First-principles data

## amorphous InGaZnO_x (In/Ga/Zn molar ratio 2/1/3), Zn atom (bonded to 4 O at 1.92 to 2.04 Å), quenched sample no. 1, free of defects
LAK on r2SCAN geometries results
remark: such values missed their lab check; a learned potential made the glass
⁶⁷Zn quadrupole coupling C_Q (eQV_zz/h): 30.6 MHz

## GeAsSe in Pnna, F at an interstitial site (Fᵢ)
r2SCAN+rVV10 results
r_min(F–As), charge state q = +1: 1.76 Å
r_min(F–Ge), charge state q = -1: 1.91 Å

## amorphous In-Zn oxide (In:Zn = 5:1), O atom (bonded to 4 In; 3.42 Å from the defect) at an O vacancy holding one H (charge -1; as H on metal; the missing O was bonded to 3 In; nearest metals In at 1.9 Å, In at 2.0 Å, In at 2.4 Å, In at 2.7 Å and Zn at 4.0 Å)
HSE06 on r2SCAN geometries results
remark: such values missed their lab check; a learned potential made the glass; the structure isn't a minimum in HSE06; it may ionize in a larger cell; metals trap two of the electrons, and in HSE06 such forms are almost never as stable as charge +1
C_Q (e²qQ/h) of ¹⁷O: 1.40 MHz

## single Rh atom adsorbed on a pseudomorphic Ru single layer on Rh(111)
DFT-PBEsol results
remark: the added element's arrangement is assumed
nearest-neighbor Ru distance at the saddle point of the minimum-barrier hop: 2.37 Å
vertical distance above the clean surface's outermost atom at the saddle of the minimum-barrier hop: 1.87 Å
Bader charge at the saddle point of the lowest-barrier hop: -0.12 e
size of the adatom's Hirshfeld spin moment at the activated state of the easiest hop: 0.00 Bohr magnetons

## SiO₂/Si(001) (model 2), O atom (bonded to 2 Si at 1.59 to 1.62 Å with an angle of 144°; 1.7 Å from the defect's centre; 0.2 Å into the amorphous SiO2 from the interface) at a regular Si-Si bond with added Cl (charge -1; 1.1 Å into the Si from the interface) in a stack
HSE06 ΔSCF results
remark: atoms' shifts narrowly missed their lab check; one small model of the interface; the passivant doesn't stay bonded at the defect
O 1s chemical shift from the average binding energy in the bulk-like region of the amorphous SiO₂ in the absence of the defect: -1.30 eV

## NHCl₂⁺ → NHCl⁺ + Cl (gas phase)
ωB97M-V//ωB97X-D3(BJ) results
remark: not checked against measurements; a ground state's spin is unsure
ΔE_diss(0 K): 3.00 eV

## oxygen–tantalum neutral-atom pair in isolation, lowest electronic state found, relative to the separated-atom limit
scalar-relativistic Hartree-Fock results
remark: not checked against measurements
interatomic potential at 0.2 Å: 9165.9 eV
interatomic potential at 0.25 Å: 5599.8 eV
interatomic potential at 0.3 Å: 3636.0 eV
interatomic potential at 0.35 Å: 2427.9 eV
interatomic potential at 0.4 Å: 1667.3 eV
interatomic potential at 0.45 Å: 1180.8 eV

## bare Cu(111), (cyclopentadienyl)tris(dimethylamido)hafnium adsorbed, 0.88 nm² cell, gas at 10 Pa
transition-state theory on rev-vdW-DF2//r2SCAN+rVV10 results
remark: this method missed its lab check on desorption; crowded by its periodic images
log10(θ) at adsorption-desorption equilibrium for the intact molecule, 250 °C, reactions ignored: -10.3

## gas-phase reaction Ru(C4H6)(CO)3 → Ru(C4H6)(CO)2 + CO, C4H6: butadiene
r2SCAN-D4//PBE0-D3(BJ) results
remark: this method missed its lab check
bond dissociation enthalpy (BDE) at 298 K: 183.2 kJ mol⁻¹

## MoF₆* on Mo(110)
rev-vdW-DF2 results
remark: this method missed its lab check on binding energies; an adsorbed state has a lower form, perhaps behind a barrier
harmonic Gibbs free energy of adsorption at 10 Pa and 200 °C: -1.45 eV
harmonic Gibbs free energy of adsorption at 10 Pa and 300 °C: -1.23 eV
harmonic Gibbs free energy of adsorption at 10 Pa and 400 °C: -1.00 eV

## gas-phase dissociation AlMe(SH) → AlMe + SH
B2GP-PLYP-D3(BJ)//ωB97X-D3(BJ) results
remark: not checked against measurements
BDE(0 K): 2.58 eV

## YRhIn in P-62m, r2SCAN structure
HSE06 + Boltzmann transport with a constant mean free path results
remark: the same calculation in r2SCAN missed its lab check; so anisotropic that a polycrystal's value can lie far from the mean
ordinary low-field Hall coefficient RH for B ∥ a at 295 K (negative for electrons): -1.69 ×10⁻¹⁰ m³/C
ordinary Hall coefficient R0 in the low-field limit (T = 295 K, H ∥ c, negative for electrons): -1.80 ×10⁻¹⁰ m³/C
295 K ordinary Hall coeff. (low field, avg. over directions, − for electrons, + for holes): -1.72 ×10⁻¹⁰ m³/C

## reactant complex of the gas-phase reaction Al(CH3CH(CH3)O)(CH3)2 + SiH(OSiH3)3 → Al(Si(OSiH3)3)(CH3CH(CH3)O)(CH3) + CH4, singlet; second reactant: a molecular model of a hydride; surface modeled: silica
r2SCAN-D4//ωB97X-D3(BJ) results
remark: not checked against measurements
298 K enthalpy referenced to the isolated reactants: -95.0 kJ mol⁻¹

## gas-phase reaction Al(CH3CH(CH2)CH3)2(MeCp) → Al(CH3CH(CH2)CH3)2 + MeCp
rev-vdW-DF2//PBE0-D3(BJ) results
remark: not checked against measurements
enthalpy change for the reaction at 298 K: 307.8 kJ mol⁻¹

## AuCu3-type YIn3 in Pm-3m
LAK results
remark: not checked against measurements
ballistic conductance per unit area across the (001) plane: 0.645 ×10¹⁵ S/m²
ballistic conductance per unit area across the (110) plane: 0.644 ×10¹⁵ S/m²
ballistic conductance per unit area across the (111) plane: 0.631 ×10¹⁵ S/m²
direction-averaged specific Sharvin conductance: 0.644 ×10¹⁵ S/m²

## InGaZnO₄ in a low-density amorphous state at 5.53 g/cm³, In atom (neighbours O at 2.07, 2.10, 2.15, 2.16, 2.23 and 2.53 Å; nearest metal Ga at 2.96 Å; 4.64 Å from the defect) at an O vacancy (charge +1; the missing O was bonded to 2 In and 1 Ga; nearest metals In at 1.9 Å, In at 2.2 Å, Ga at 2.9 Å, Ga at 3.2 Å and Zn at 3.2 Å)
LAK on r2SCAN geometries results
remark: not checked against measurements; a learned potential made the glass; the isotropic part lacks core polarization; this form is never the stable one in HSE06
a_iso(¹¹⁵In): 60.9 MHz
principal value of A(¹¹⁵In) with the smallest magnitude: 58.1 MHz
¹¹⁵In HFCC (intermediate-magnitude principal component): 58.7 MHz
largest-magnitude principal value of the ¹¹⁵In hyperfine tensor: 65.8 MHz

## Cp adsorbed on Si-terminated Mo3Si(110)
rev-vdW-DF2 results
sum of net atomic Bader charges over the adsorbate: -0.52 e
work function change upon adsorption at one adsorbate per 1.35 nm²: -0.30 eV
ω_max of the adsorbate (harmonic): 3141 cm-1

## TiSi₂ (titanium disilicide) in Fddd, Al replacing Si at a stacking fault with (001) fault plane, displacement vector 1/4[110], lattice parameters b < a < c
RPBE on r2SCAN geometries results
remark: not checked against measurements
segregation energy at the site closest to the fault plane (negative = bound): -0.007 eV
E_seg at the most stable site near the fault, negative for binding: -0.024 eV

## β-Si3N4(0001) with 6.0 Cl and 6.0 NH per nm², reaction aniline → NHPh* + H* (by N-H scission, opening one of the surface's Si-N bonds), 1.50 nm² cell
r2SCAN+rVV10 results
remark: this method missed its lab check on barriers; a higher saddle may lie on the way
activation energy from the adsorbed state: 2.76 eV
transition-state energy relative to the separated reactants: 2.35 eV

## Ag6/Ru(0001), before reaction with the surface
r2SCAN+rVV10 results
remark: this method missed its lab check; the program warned about an electronic state
energy of the heaped or upright form less the flat-lying form: 0.69 eV

## MFM capacitor at 0 V (ferroelectric: tetragonal P4mm PbTiO₃ (001), both electrodes: Ir (001)), 17 cation planes thick, ending in PbO, fcc Ir strained to fit the film, abrupt single-domain model
LDA on r2SCAN+rVV10 geometries results
remark: not checked against measurements
electric field in the film perpendicular to the interfaces (positive in the polarisation direction): 0.4 MV/cm

## In-Zn-O in the amorphous phase (In:Zn at. ratio 1:3), O atom (neighbours In at 2.05 Å (which has 4 O), Zn at 2.12 Å (4 O), Zn at 2.14 Å (5 O), Zn at 2.19 Å (5 O); 2.74 Å from the defect) at an O vacancy (charge 0; the missing O was bonded to 1 In and 3 Zn; nearest metals In at 1.7 Å, Zn at 1.8 Å, Zn at 1.9 Å, Zn at 2.3 Å and Zn at 3.4 Å)
DFT-r2SCAN results
remark: such values missed their lab check; a learned potential made the glass; the sign means little, as η is near 1
C_Q (e²qQ/h) of ¹⁷O: -3.13 MHz
ηQ: 0.96

## *SiI₂N(CH₃)₂ → *N(CH₃)₂ + *SiI₂ on the Si-terminated (112) facet of tetragonal-phase WSi₂
harmonic transition-state theory on RPBE//rev-vdW-DF2 results
log₁₀ of the forward rate constant kf (s⁻¹) at 200 °C: 12.4
log₁₀ of the forward rate constant kf (s⁻¹) at 300 °C: 12.6
log₁₀ of the forward rate constant kf (s⁻¹) at 400 °C: 12.7

## P-doped amorphous SiO2 (PSG) with eight Si atoms for every P atom (simulation cell Si₃₂P₄O₇₄), one H2O molecule, saddle point at the diffusion bottleneck in one simulation cell, ring of 7 Si + 2 P + 9 O, center 2.13 Å from the nearest unperturbed host atom, closest contact d(H–O) = 1.72 Å
r2SCAN+rVV10 results
remark: the glass is a bond-switching model
7th highest harmonic vibrational wavenumber of the guest in the rigid glass: 240 cm-1
8th highest harmonic vibrational wavenumber of the guest in the rigid glass: 220 cm-1

## diamond cubic Si in Fd-3m, Ag on Si's site, charge -2, spin 1/2, about C1 symmetry, nucleus: Si with 3 Si at 2.32 to 2.36 Å and 1 Ag at 2.44 Å, with the most spin
PBEsol on HSE06 geometries results
remark: the isotropic part lacks core polarization
Si-29 contact hyperfine constant: -121 MHz
²⁹Si dipolar hyperfine coupling T (A∥ = a_iso + 2T): -20.3 MHz

## gas-phase dissociative ionization e⁻ + nacnac → CH3NC(CH3)CHCCH3 + NMe⁺ (rearranged) + 2 e⁻, parent molecule: the neutral radical of the N,N'-dimethyl-2,4-pentanediiminato ligand
r2SCAN-D4//ωB97X-D3(BJ) results
remark: not checked against measurements
reaction threshold energy from thermochemistry at 0 K: 11.58 eV

## dissociative electron attachment to gas-phase IrH(CO) yielding Ir(CO)⁻ + H
CCSD(T)//ωB97X-D3(BJ) results
remark: not checked against measurements
reaction threshold energy from thermochemistry at 0 K: 1.37 eV

## ZrO₂ (zirconium oxide) in Pca2₁, Al-for-Zr substitution (AlZr)
DFT-HSE06 results
r_min(Al–O), charge state q = +1: 1.84 Å
Al displacement from the ideal lattice site, charge state +1: 0.47 Å
r_min(Al–O), charge state q = -1: 1.91 Å
Al displacement from the ideal lattice site, charge state -1: 0.26 Å

## zinc-blende GaAs in F-43m, N on As's site next to a vacancy of Ga, charge -1, spin 1, about Cs symmetry, nucleus: Ga with 4 As at 2.46 to 2.49 Å, 4.5 Å from the atom with the most spin, mean of 2 alike
DD-PBE0 on HSE06 geometries results
remark: the isotropic part lacks core polarization
isotropic hf interaction constant a of ⁶⁹Ga: 14.1 MHz
⁶⁹Ga anisotropic hyperfine parameter b (A∥ = a + 2b): 4.87 MHz

## Si₀.₅Ge₀.₅(100)-(2×1) with one Cl per dimer atom, etch step (*Si)SiCl3 + *Ge-Cl → *Si-*Ge + SiCl4(g) (SiCl4 leaving, with a neighbour's Cl; once the site has reacted with 2 Cl2), 1.22 nm^2 surface supercell
transition-state theory on HSE06-D3(BJ)//r2SCAN+rVV10 results
remark: r2SCAN+rVV10 missed its lab check on barriers; includes the strain of a crowded layer; one random arrangement of the alloy
log10[k(25 °C)/s⁻¹] for crossing the barrier: 4.1
log10[k(250 °C)/s⁻¹] for crossing the barrier: 7.9
log10[k(600 °C)/s⁻¹] for crossing the barrier: 10.0

## SiH4 adsorbed on bare Ge(111), with adatoms and rest atoms (2×2), coverage 0.60 per nm², intact
r2SCAN+rVV10 results
shortest nonbonded distance from H of the adsorbed species to Ge of the substrate surface: 3.02 Å
largest Δr(Si–H) upon adsorption: 0.005 Å

## aqueous conversion of [Ge(C4H4O6)(OH)2(H2O)] (trigonal bipyramidal, singlet, ligand bound by 1 alcohol O and 1 carboxyl O, protonated at alcohol O and carboxyl O) to [Ge(C4H4O6)(OH)2] (tetrahedral, singlet, ligand bound by 1 alcohol O and 1 carboxyl O, protonated at alcohol O and carboxyl O), balanced by liquid water; ligand, in any protonation state: L-tartrate
r2SCAN-D4/SMD//B3LYP-D4 with no outer waters results
remark: not checked against measurements
standard Gibbs energy difference (products − reactants) at 25 °C: 18.8 kJ mol⁻¹